Mg14ZrGa (Amm2); DFT-r2SCAN; density of states at the Fermi energy: 0.46 per eV per atom
Lu2CI2 (#164); r2SCAN+rVV10; splitting of the top two valence bands: 0.00 eV